Computed values

| Compound | Symmetry | Case | Theory | Remark | Energy difference ΔE with respect to the R-3m arrangement having 25% dissimilar-atom pairs [meV per atom] |
|---|---|---|---|---|---|
| ScAlN2 | R-3m | - | DFT (LDA) | doubtful: it includes the strain energy of another functional's geometry | 0.334 |
| TaNbCN | R-3m | R-3m order with 12% unlike pairs | PET-MAD-S 1.6 (machine-learned potential) | - | 3.386 |
| CaZnO2 | R-3m | R3m order with 50% unlike pairs | SevenNet-0 (machine-learned potential) | - | -3.934 |
| rhombohedral ordered Mg0.5Zn0.5O | R-3m | R-3m-type order, 38% pairs of dissimilar atoms | MACE-MPA-0+D3(BJ) (machine-learned potential) | - | -2.458 |